- 3C-carborundum (F-43m, #216), C self-interstitial (C(i)), 3C polytype, charge 0, spin 1, about D2d symmetry, nucleus: C with 1 C at 1.37 Å and 2 Si at 1.78 Å, part of the defect and with the most spin, mean of 2 alike: DD-PBE0 on HSE06 geometries ¹³C Fermi contact term a 15.9 MHz, axial component b of the carbon-13 hyperfine tensor (A∥ = a + 2b) 26.8 MHz, spin density integrated over the atom's Voronoi cell 0.675 electrons